Calculated properties

Compound & Functional & Result \\
\hline
In replacing Si in atomic layer 3 of the interface between amorphous Ti$_{0.50}$(Si,Ge)0.50 and Si$_{0.5}$Ge$_{0.5}$ (site 1, coordinated to 2 Ge and 2 Si, wide sample 1) & a tunnelling model on HSE06 + spin-orbit coupling & log10 of the contact resistivity in Ω cm² -9.20 \\
phosphorus diffusion via O-Si⁴⁺-O around site 144 in amorphous SiO$_2$ model A (Si-O-Si bond angles of 174° and 131°) & PET-MAD (a learned potential) & formation energy relative to the atom in crystalline Si 4.79 eV; energy change in the hop -0.859 eV \\